1. Ti₂RuPt₅ (space group Pbam, #55), neutral platinum vacancy (V(Pt)) (site 3 of 3), 32-atom supercell, referenced to the pure elements: r2SCAN+SOC (remark: doubtful: it includes the strain energy of another functional's geometry) defect formation energy 2.35 eV